Simulation summary

[ωB97M-V//r2SCAN+rVV10] a-Si3N4 with an areal density of 4.3 per nm² for NH2 and 4.3 per nm² for NH, reaction N-H* + Ru(EtCp)2 → N-Ru(EtCp)* + EtCpH (Ru(EtCp)2 = bis(ethylcyclopentadienyl)ruthenium) at a full inhibitor layer of butylamine (bound by BuNH2 → C4H11N*; 1.7 per nm²), less one molecule per cell,, 1.16 nm² of surface per supercell (remark: not checked against measurements; its edge-sharing tetrahedra may be unusually reactive; one patch of a glass that a learned potential made; the slab has a lower form): reaction energy (from the separated reactants to the adsorbed products) = 1.37 eV
[r2SCAN+rVV10] Ru(0001) + 1.0 Cl nm⁻² (terrace), etch step *RuOCl + *Cl → RuOCl2(g) (the Ru is an adatom, and takes Cl from the terrace), periodic surface cell, 1.01 nm² in area: zero-point correction to the activation barrier = -0.03 eV
[r2SCAN] amorphous In-Ga-Zn oxide (In:Ga:Zn = 1:1:4), Zn atom (bonded to 4 O; 3.71 Å from the defect) at an O vacancy holding one H (charge -1; as H on metal; the missing O was bonded to 1 Ga and 2 Zn; nearest metals Zn at 1.6 Å, Zn at 1.7 Å, Zn at 2.1 Å, Zn at 2.2 Å and Zn at 3.3 Å) (remark: such values missed their lab check; a learned potential made the glass; it may ionize in a larger cell; metals trap two of the electrons, and in HSE06 such forms are almost never as stable as charge +1; includes a lasting rearrangement of the glass): quadrupole coupling C_Q of ⁶⁷Zn = -22.5 MHz, field-gradient asymmetry η = 0.82
[ωB97M-V/SMD//B3LYP-D4] GeF3–SnH3 + H2O (aqueous Ge–Sn cleavage, GeSn cluster model), associative reaction in pure water with 3 more waters included explicitly (remark: this method missed its lab check; in ωB97M-V/SMD it lies below a neighboring minimum, so is no barrier from that side): Gibbs energy of the first transition state relative to the separated reactants (2 Ge-O bonds form, 25 °C) = 36.9 kJ/mol
[RPBE//rev-vdW-DF2] reaction ScHCp2* + H* → ScCp2* + H2* on Al/Sc-terminated Al3Sc(111) (remark: only an estimate, as no saddle converged): activation barrier from the separately adsorbed reactants = 1.01 eV
[RPBE//r2SCAN+rVV10] clean germanium (001) surface with a 2×1 reconstruction, reaction GaCl3(g) → GaCl2* + Cl* (dissociative adsorption; the two halves go to opposite ends of two neighbouring dimers) at whichever two nearby dimer atoms give the lowest path (bare Ge and bare Ge), slab model with a 2.56 nm² lateral cell (remark: r2SCAN+rVV10 missed its lab check on barriers; a higher saddle may lie on the way; a lower path may exist; other bonds change too): reverse barrier = 0.55 eV
[LAK on r2SCAN geometries] low-density amorphous InGaZnO4 (5.53 g/cm³), Ga atom (bonded to 4 O; 3.87 Å from the defect) at an O vacancy holding one H (charge +1; as H on metal; the missing O was bonded to 3 Ga and 1 Zn; nearest metals Ga at 2.1 Å, Zn at 2.2 Å, Ga at 2.4 Å, Ga at 2.5 Å and Ga at 3.1 Å) (remark: such values missed their lab check; a learned potential made the glass; the structure isn't a minimum in HSE06): quadrupole coupling C_Q of ⁷¹Ga = 15.8 MHz
[transition-state theory on r2SCAN+rVV10] fluorine-doped silicate glass (SiOF) with 7 at% F (Si36F8O68 supercell), reaction Si-O + NH3 → Si-NH2 + H-O of one molecule with one Si-O bond, one 1.61 Å Si-O bond singled out for a low TS, attacked Si center bearing 1 F and 3 O, outgoing O attached to 2 Si with its other bond 135° from the one that breaks (remark: not checked against measurements; the glass is a bond-switching model; other bonds change too; may be several orders of magnitude too high; no tunnelling or back reaction): log10 of the rate per bond in s⁻¹ (in equilibrium with the gas at 1 bar, 25 °C) = -6.7
[ωB97M-V//ωB97X-D3(BJ)] gas-phase Cl-loss channel [InCl2(NH2)]⁺ → [InCl(NH2)]⁺ + Cl (remark: not checked against measurements): dissociation energy at 0 K = 1.92 eV
[HSE06 + Boltzmann transport with a constant mean free path] Ag2Y (space group I4/mmm, #139), r2SCAN-relaxed structure (remark: the same calculation in r2SCAN missed its lab check): ordinary weak-field Hall coefficient at 295 K (negative if electron-like) (field along a) = -2.96 ×10⁻¹⁰ m³/C, ordinary weak-field Hall coefficient at 295 K (negative if electron-like) (field along c) = 3.42 ×10⁻¹⁰ m³/C, ordinary weak-field Hall coefficient at 295 K (negative if electron-like) (averaged over directions) = -0.834 ×10⁻¹⁰ m³/C
[PBEsol] Ca-Ta co-doped wurtzite AlN with 16.7% Ca and 8.33% Ta on the cation sites, zero pressure, single Al36Ca8Ta4N48 SQS realization, uniform (no nucleation or domain walls) switching through the layered hexagonal structure (remark: not checked against measurements): switching barrier = 161.1 meV per formula unit, energy of the reversed state relative to the start, with the dopants left in place = 18.9 meV per formula unit, spontaneous polarization (half the charge switched along c) = 121.4 μC/cm²
[rev-vdW-DF2] solid C5H10Si (SMILES C#C[Si](C)(C)C), crystal type: molecular, space group: P21, formula units per primitive cell: 6 (remark: this method missed its lab check on differences between like compounds; melting and decomposition are ignored; this functional's sublimation energies depend on the pseudopotentials): log10 of the vapor pressure in Pa (-100 °C) = -1.5, log10 of the vapor pressure in Pa (-50 °C) = 2.0, log10 of the vapor pressure in Pa (0 °C) = 4.1, log10 of the vapor pressure in Pa (25 °C) = 4.9, sublimation temperature at a vapor pressure of 1 Torr = 226 K